- isolated neutral C–Ag atom pair, lowest electronic state found, head-on collision, by centre-of-mass energy: scalar-relativistic LDA (remark: not checked against measurements) distance of closest approach at 1 eV 1.440 Å, distance of closest approach at 3 eV 1.368 Å, distance of closest approach at 10 eV 1.220 Å, distance of closest approach at 30 eV 1.031 Å, distance of closest approach at 100 eV 0.808 Å, distance of closest approach at 300 eV 0.618 Å
- HF-mediated In–P bond scission in the InP model cluster In(OH)2(H2O)-PH2 in water, no further explicit waters, etchant at 1 mol/L, a path on which the metal first binds the new group: r²SCAN-D4/SMD//B3LYP-D4 (remark: this method missed its lab check; includes the metal's uptake of water; the metal may hold too few waters) ΔG(separated reactants → product complex) at 25 °C 2.0 kJ mol⁻¹
- amorphous In-Zn oxide (In:Zn = 1:1), In atom (bonded to 6 O; 3.83 Å from the defect) at interstitial H (charge -1; as H on metal; nearest metals Zn at 1.6 Å, In at 1.9 Å, Zn at 2.4 Å, Zn at 2.7 Å and In at 2.8 Å): r2SCAN (remark: not checked against measurements; a learned potential made the glass; usually not the lowest form at this charge; without the cell's charged background, about 0.2 eV higher per unit of positive charge; with the core hole its sign may differ) In 1s BE shift (initial state only) vs. mean In BE of the defect-free film -0.15 eV, initial-state ΔBE(In 1s) vs. the same atom without the defect -0.11 eV
- α-cristobalite SiO2(101) with 4.9 Q³ silanols/nm², N atom (in Cl2H2MoNO; bonded to 2 H and Mo; donating an H bond to O) of the adsorbed product of the step O-MoOCl3* + NH3 → O-MoOCl2(NH2)* + HCl (earlier: MoOCl4 binds at O-H and loses Cl as HCl), coverage 0.61 per nm²: r²SCAN ΔSCF on r²SCAN+rVV10 geometries (remark: not checked against measurements; the product may have lower forms; less sure, as electrons probably drifted into a level that the hole pulls down) N 1s binding energy shift relative to N bonded to 3 H in gas-phase NH3 -1.20 eV, screening term in ΔEB(N 1s) relative to N bound to 3 H in NH3(g) -3.15 eV
- InGaZnO4 in a low-density amorphous state at 5.24 g/cm³, H atom (of a hydroxyl; nearest O at 1.006 and 1.62 Å; its O has In at 2.12 Å (which has 4 O), In at 2.41 Å (6 O), In at 2.58 Å (5 O)) at an O vacancy holding two H (charge +2; as one H on metal and a hydroxyl; the missing O was bonded to 2 Ga and 1 Zn; nearest metals Ga at 1.9 Å, Ga at 1.9 Å, Zn at 2.6 Å, In at 3.6 Å and Ga at 3.8 Å): HSE06 on r²SCAN geometries (remark: such values missed their lab check, which had only other elements; a learned potential made the glass) NQCC C_Q for ²H 0.181 MHz, electric-field-gradient (EFG) asymmetry η 0.02
- gaseous SeH(NMe2), name: (dimethylamido)hydridoselenium: binary-encounter-Bethe (BEB) theory on Hartree-Fock orbitals with an ωB97M-V threshold (remark: not checked against measurements) electron-impact TICS at 10 eV 0.250 Å², electron-impact TICS at 12 eV 0.912 Å², electron-impact TICS at 15 eV 2.16 Å², electron-impact TICS at 20 eV 4.76 Å², electron-impact TICS at 30 eV 8.52 Å², electron-impact TICS at 50 eV 11.5 Å²
- gaseous InH2(OMe), name: dihydrido(methoxo)indium: B2GP-PLYP-D3(BJ)//ωB97X-D3(BJ) (remark: not checked against measurements) vertical ionization potential 9.66 eV, adiabatic ionisation energy 8.82 eV, vertical EA 0.07 eV, adiabatic electron affinity EA_ad 0.62 eV, E(neutral) − E(anion) at the anion's equilibrium geometry 1.47 eV
- Rh in Fm-3m, free-standing 0.8 nm diameter [111] nanowire, 24 atoms per repeat: RPBE on rescaled r²SCAN geometries g(EF), electronic density of states per atom at the Fermi level 1.72 states/(eV atom)
- the aqueous cleavage of the Si-O bond of Si(CH=CH2)(OH)2-OSiH3 (a cluster model of a low-k film or a silane's monolayer) by acid hydrolysis with H3O⁺, 3 further explicit waters, etchant at 1 mol/L, associative path: ωB97M-V/C-PCM//B3LYP-D4 (remark: this method missed its lab check; probably too high, as the hydronium must stay beside the bond) Gibbs free energy of the reactant complex relative to the separated reactants at 25 °C 34.3 kJ mol⁻¹, free energy of TS1 with respect to the isolated reactants at 25 °C (Si–O formation with 2 H transfers) 87.3 kJ mol⁻¹, ΔG(INT) vs. separated reactants (adduct, 25 °C) 80.5 kJ mol⁻¹, ΔG(separated reactants → product complex) at 25 °C 46.9 kJ mol⁻¹
- CH2CHC(O)CHCHCCH adsorbate on Mo(110): detailed balance with unit sticking on rev-vdW-DF2 (remark: this method missed its lab check on binding energies) lg(k_des/s⁻¹) at T = 200 °C -56.4, lg(k_des/s⁻¹) at T = 300 °C -42.7, lg(k_des/s⁻¹) at T = 400 °C -33.2
- V_O with added Cl near the a-SiO2/a-InGaZnO4 interface, 0.8 Å into the amorphous InGaZnO4 from interface 1: HSE06 (remark: one site in one model; not checked against measurements) binding energy of Cl relative to a free Cl atom (positive if bound), charge state +1 before and after binding 4.34 eV
- CHBr + Cl channel of gas-phase CHClBr dissociation: PBE0-D3(BJ)//ωB97X-D3(BJ) (remark: not checked against measurements; a ground state's spin is unsure) BDE(0 K) 3.94 eV
- Al2Au2Sr in No. 129, r2SCAN structure: HSE06 specific Sharvin conductance, (001) plane 0.310 ×10¹⁵ S/m², specific Sharvin conductance, (100) plane 0.635 ×10¹⁵ S/m², specific Sharvin conductance, (110) plane 0.604 ×10¹⁵ S/m², specific Sharvin conductance, (101) plane 0.612 ×10¹⁵ S/m², specific Sharvin conductance, (111) plane 0.593 ×10¹⁵ S/m²
- BH3 adsorbed on TiN(111) with a full monolayer of NH at the next N lattice sites, coverage 1.08 per nm², intact: r²SCAN+rVV10 (remark: not checked against measurements; an idealized termination; a bond of the surface opens) E_ads (vs. ½ B2H6) -0.28 eV
- gaseous AlMe2(iBu)⁺, doublet, cation of: isobutyldimethylaluminium: ωB97X-D3(BJ) zero point energy (ZPE) 5.232 eV
- SiClF3* -> SiClF2* + F* on IrSi(011) with Si termination, in the b < a < c setting: optB88-vdW//rev-vdW-DF2 (remark: not checked against measurements) reaction energy for separately adsorbed reactants and products -1.32 eV
- NbSi2 in P6222, interstitial O: RPBE + defect scattering theory (remark: not checked against measurements) Δρ0,avg/c in the dilute limit 38.2 μΩ cm per at.%
- In-Ga-Zn oxide (amorphous, 2:1:1 metal atomic ratio), In atom (bonded to 5 O; to 6 O without the defect; 2.68 Å from the defect) at interstitial H (charge -1; as a hydroxyl; nearest metals In at 2.7 Å, In at 2.8 Å, In at 2.9 Å, Ga at 2.9 Å and Ga at 2.9 Å): r2SCAN (remark: such values missed their lab check, which had only other elements; a learned potential made the glass; metals trap two of the electrons, and in HSE06 such forms are almost never as stable as charge +1; includes a lasting rearrangement of the glass) quadrupole coupling constant C_Q of ¹¹⁵In -350 MHz, electric-field-gradient (EFG) asymmetry η 0.39
- gas-phase ligand-exchange reaction CuI + Si2H6 → CuH + SiH3SiH2I: CCSD(T)//ωB97X-D3(BJ) (remark: not checked against measurements) enthalpy change of the reaction at 298 K 82.6 kJ mol⁻¹
- isolated neutral Ru–Bi atom pair, lowest electronic state found, relative to the separate atoms: scalar-relativistic CCSD(T) (remark: not checked against measurements) interaction energy at a separation of 1 Å 313.2 eV, interaction energy at a separation of 1.1 Å 204.2 eV
- one Ca atom on a free-standing 1H-MoS2 sheet missing one complete MoS_6 trigonal prism, where it lands, in a periodic sheet of 74 atoms: r²SCAN+rVV10 energy of the highest occupied state referenced to the atom-side vacuum level -5.55 eV, LUMO level, with the atom-side vacuum level as zero -5.20 eV
- WOI surface species on an WSi2(112) slab (tetragonal, Si-terminated): detailed balance with unit sticking on optB88-vdW//rev-vdW-DF2 (remark: the same calculation in rev-vdW-DF2 missed its lab check on binding energies) lg(k_des/s⁻¹) at T = 200 °C -45.6, lg(k_des/s⁻¹) at T = 300 °C -34.4, lg(k_des/s⁻¹) at T = 400 °C -26.5
- CH3NCO adsorbed on Ru(10-11): optB88-vdW//rev-vdW-DF2 (remark: the same calculation in rev-vdW-DF2 missed its lab check on binding energies) G_ads (harmonic), 10 Pa, 200 °C -0.79 eV, G_ads (harmonic), 10 Pa, 300 °C -0.51 eV, G_ads (harmonic), 10 Pa, 400 °C -0.24 eV
- gaseous BCl2(NH2), name: aminodichloroborane: CCSD(T)//ωB97X-D3(BJ) vertical ionization potential 11.09 eV
- clean RuAl(110) slab, C atom (bonded to 3 H and Al) of intact adsorbed AlMe2(OiPr), coverage 1.00 per nm²: r²SCAN ΔSCF on r²SCAN+rVV10 geometries (remark: not checked against measurements; at best metastable, as a reacted form is lower) shift in carbon 1s binding energy from that of C bonded to 3 H and Al in vapor-phase dimethylaluminum isopropoxide (DMAI), once the pre-adsorption surface work function is added -1.35 eV, initial-state part of the C 1s shift (relative to C bonded to 3 H and Al in gaseous AlMe2(OiPr), after adding the adsorbate-free surface's work function) 0.57 eV, final-state (screening) part of the C 1s shift (relative to C bonded to 3 H and Al in gaseous AlMe2(OiPr), after adding the adsorbate-free surface's work function) -1.92 eV
- a-InZnO (In:Zn = 1:3), In atom (bonded to 4 O; to 5 O without the defect; 2.28 Å from the defect) at an O vacancy (charge 0; the missing O was bonded to 2 In and 1 Zn; nearest metals Zn at 1.6 Å, In at 1.9 Å, In at 2.3 Å, Zn at 2.7 Å and Zn at 3.1 Å): HSE06 on r²SCAN geometries (remark: such values missed their lab check, which had only other elements; a learned potential made the glass; it may ionize in a larger cell) quadrupole coupling constant C_Q of ¹¹⁵In 332 MHz
- MgO in Fm-3m, Er on Mg's site: r²SCAN with HSE06 band edges + a polaron self-interaction correction (remark: such peaks were too low in GaN; this method missed its lab check on levels) luminescence peak if a centre of charge 0 captures a hole radiatively 4.98 eV
- α-AlF3(11-20), reaction AlCl2* + F* + HCl(g) → AlCl3* + HF(g) at a top Al atom (originally bonded to 5 F), 1.39 nm² cell: ωB97M-V//r²SCAN+rVV10 (remark: not checked against measurements; a state may be metastable) ΔE_rxn for the ligand-uptake step 0.96 eV
- gas-phase dissociation GeCl3(OiPr)⁺ → GeCl3 + OiPr⁺ (rearranged): ωB97M-V//ωB97X-D3(BJ) (remark: not checked against measurements; the ion is at best metastable) D(0 K) -0.60 eV
- reaction Co(tmeda)Cl2(g) + 6 SiHCl3(g) → CoSi(s) + tmeda(g) + 5 SiCl4(g) + 3 H2(g), tmeda: tetramethylethylenediamine: ωB97M(2) with measured sublimation enthalpies and rev-vdW-DF2's formation energy of the solid (remark: the same calculation in ωB97M-V missed its lab check) ΔH(298 K) of reaction -1.19 eV
- beta-Si3N4, Cd_Si, net spin 1 μB at charge -1 and 0 μB at charge -2: r2SCAN (remark: such energies were too low in their lab check) vertical luminescence energy for conduction-band electron capture, initial defect charge -1 3.31 eV, vertical valence-band-to-defect transition energy, initial charge -1 1.67 eV
- monoclinic HfO2 in No. 14, N_O, threefold O site, charge -1, no free-carrier scattering, 1e20 defects/cm³, averaged over directions: HSE06 (partly with r²SCAN force constants) + T-matrix and Boltzmann transport (remark: the same calculation in r2SCAN missed its lab check on dopants that give free carriers; the host's anharmonic force constants fit less well than usual) lattice thermal conductivity at 300 K with defect scattering from the mass difference only 13.1 W/(m K)